DFT results

Crystal	Case	Method	Remark	Binding energy (positive if bound) relative to interstitial F 7.1 Å into the Ge (Fermi level at the VBM of Ge) [eV]	Binding energy (positive if bound) relative to interstitial F 7.1 Å into the Ge (Fermi level at mid-gap of Ge) [eV]	Binding energy (positive if bound) relative to interstitial F 7.1 Å into the Ge (Fermi level at the CBM of Ge) [eV]
a Ge dangling bond (backed by three Ge) with added F near the interface of SiO2 on Ge(001)	1.0 Å into the Ge from interface 2	hybrid DFT (HSE06)	one site in one model; the site was built around H, so may be tight; a lower structure may be missing; not checked against measurements	1.75	1.41	0.75